Ni3Ti-type TiPd₃, r2SCAN-relaxed structure / HSE06 + Boltzmann transport with a constant mean free path (remark: the same calculation in r2SCAN missed its lab check) / ordinary low-field Hall coefficient RH for B ∥ a at 295 K (negative for electrons) 0.474 ×10⁻¹⁰ m³/C / ordinary Hall resistivity per unit field ρH/B at 295 K for weak B along c (negative for electron-like conduction) 24.4 ×10⁻¹⁰ m³/C / direction-averaged initial slope dρ_H/dB of the ordinary Hall resistivity at 295 K (negative if electron-like) 8.44 ×10⁻¹⁰ m³/C
reaction Ti(CH3CH(CH3)O)4* → Ti(CH3CH(CH3)O)3(CH3C(CH3)O)* + H* on Al-terminated Al3Ti(110) / r2SCAN+rVV10//rev-vdW-DF2 (remark: the same calculation in rev-vdW-DF2 missed its lab check) / forward barrier Ea,fwd, referenced to the adsorbed reactant 1.77 eV / apparent activation energy relative to the gas-phase reactant -1.71 eV
surface of amorphous InGaZnO₄, initially clean, with HBr adsorbed at an areal density of 6.0 nm⁻², lateral cell area of 1.16 nm² / r2SCAN+rVV10 (remark: a rebuilt layer, which a real surface needn't reach; one patch of a glass that a learned potential made) / mean net atomic charge (Bader) of added Br with 1 Ga neighbors -0.52 e / d_Br-Ga (avg.), added Br bound to 1 Ga 2.304 Å
P in place of one Al atom in the top plane of the Al/Ru-terminated RuAl(110) surface / BEEF-vdW on rescaled rev-vdW-DF2 geometries (remark: the same calculation in rev-vdW-DF2 missed its lab check on pure metals) / ΔE_sub (P from PH₃(g) − 3/2 H₂(g), Al to Al(s)) -0.83 eV / solute segregation energy (zero at the corresponding site 4.2 Å deep, negative where this site is more stable) -0.62 eV
monoclinic ZrO₂, Cu(Zr), defect charge of -3 / r2SCAN meta-GGA (remark: such values missed their lab check) / initial-state chemical shift of the oxygen 1s binding energy for one atom 3.0 Å from the centre of the defect, referenced to the perfect lattice -0.42 eV / initial-state O 1s BE shift vs. pristine bulk (one atom at 3.1 Å from the defect center, lower-valued of 2 distinct environments there) -1.14 eV / O 1s BE shift vs. defect-free bulk in the initial-state approximation (single atom 3.1 Å from the defect centre, higher-valued of 2 environments at this distance) -0.44 eV
gaseous MoF2, name: molybdenum difluoride / ωB97M-V//ωB97X-D3(BJ) (remark: a ground state's spin is unsure) / ΔE for anion relaxation from the neutral equilibrium structure -0.21 eV
Cr(PF₃)(g) dissociating to Cr(g) and PF₃(g) / PBE0-D3(BJ)//ωB97X-D3(BJ) (remark: not checked against measurements) / BDE(0 K) 0.11 eV
octamethylcyclotetrasiloxane adsorbed on bare Cu(111), molecularly adsorbed at 0.67 per nm² / rev-vdW-DF2 (remark: the same calculation in r2SCAN+rVV10 missed its lab check) / adsorption energy (negative if bound) -0.71 eV
α-Al₂O₃ [#167], Ga(Al), charge -1, spin 1/2, about C3 symmetry, nucleus: Al with 6 O at 1.85 to 1.99 Å, 4.92 Å from the atom with the most spin, mean of 3 alike / PBEsol on HSE06 geometries (remark: this charge is never the stable one) / e²qQ/h of ²⁷Al 2.14 MHz / Voronoi spin population of the atom 0.001 electrons
bare monoclinic WO3(001), ordered monolayer of the phosphonic acid C11H25O4P (R-PO(OH)2 → RPO3H* + H*, R = 11-hydroxyundecyl, H* on a surface anion), 1.84 molecules per nm², 1 per cell / rev-vdW-DF2 (remark: not checked against measurements; protons moved, so the layer isn't quite the equation's product) / grafting energy per molecule from the vapour onto the ungrafted surface (favourable when negative) -2.80 eV / area-normalized reaction energy with respect to the uncoated substrate and the vapor (negative values favorable) -5.2 eV/nm²
AlN(0001) with 75% of the surface Al atoms terminated by NH₂ and 25% by NH₃, after replacement of 6.0 NH₂/nm² with Cl, reaction NH2(surface) + HCl(g) → Cl(surface) + NH3(g), lateral cell area of 1.00 nm² / HSE06//r2SCAN+rVV10 (remark: not checked against measurements; a rebuilt layer, which a real surface needn't reach; the polar slab has an unscreened field) / mean differential reaction energy over the range from zero to this coverage -0.92 eV / average reaction energy from 3.0 per nm² to this coverage -0.84 eV
HfRuSb [F-43m] / PBEsol + Boltzmann transport with electron-phonon scattering (remark: the same calculation in r2SCAN missed its lab check on Hall coefficients for a constant mean free path) / low-field Hall coefficient R0 at T = 295 K 2.53 ×10⁻¹⁰ m³/C / lattice-scattering-limited Hall mobility at 295 K 5.4 cm2/V·s